Simulation summary

ωB97M-V/SMD//B3LYP-D4 gives the first transition state in the aqueous cleavage of the Si-Si bond of SiH3-SiH3 (a cluster model of silicon) by OH⁻ (3 further explicit waters, etchant at 1 mol/L, associative path; at this point: Si-O forms) a Si-Si Wiberg bond order (bond to the leaving group) of 1, an intrinsic atomic orbital charge on the central Si of 0.44 e, an intrinsic atomic orbital charge on the leaving Si of 0.37 e and a Si-O Wiberg bond order (forming bond) of 0.16.

ωB97M-V/SMD//B3LYP-D4 predicts that the first transition state in the aqueous cleavage of the Si-Si bond of Si(OH)-Si across the dimer of a nine-atom cage cut from Si(100) and capped with H (a cluster model of silicon) by F⁻ (3 further explicit waters, etchant at 1 mol/L, associative path; at this point: Si-F forms) has a Si-Si Wiberg bond order (bond to the leaving group) of 0.91, an intrinsic atomic orbital charge on the central Si of 0.58 e, an intrinsic atomic orbital charge on the leaving Si of -0.03 e and a Si-F Wiberg bond order (forming bond) of 0.05.